Calculated properties

## CuPt2O3 (I4/mmm, #139)
PBE results
calculated band gap: 0.00 eV